* bare TiN(100), reaction InMe3 → InMe2* + Me* (dissociative adsorption), 1.16 nm² cell: r²SCAN+rVV10 (remark: a structure isn't fully relaxed) Bader charge of the reacting In atom at the transition state 1.01 e, Bader charge of the reacting C atom at the transition state -0.47 e
* β-Si₃N₄(0001) slab with 6.0 NH₂ and 6.0 NH surface sites per nm², reaction N-InMe2* + N2H4 → N-InMe(NHNH2)* + CH4 (co-reactant's ligand exchange; following N-H* + InMe3 → N-InMe2* + CH4; the grafted In is bonded to one N and two NH2 of the surface), calculated in a cell of 1.50 square nanometers: r²SCAN+rVV10 (remark: charges from the smooth valence density) Bader charge of the reacting In atom at the transition state 1.56 e, Bader charge of the reacting C atom at the transition state -0.29 e, Bader charge of the reacting N atom at the transition state -0.92 e, Bader charge of the reacting H atom at the transition state 0.45 e